Simulation summary

r²SCAN+rVV10 run on CdBa2Cl6 in P21/c finished: heat of formation = -2.48 eV/atom